{"formula": "Li₂Ca₃Zn₂P₄", "sg": "P3̄m1", "xc": "r2SCAN+rVV10", "bulk modulus [GPa]": 64}
{"formula": "Ti₁₅MnSi₁₆", "sg": "Cm", "xc": "LDA", "bulk modulus [GPa]": 161}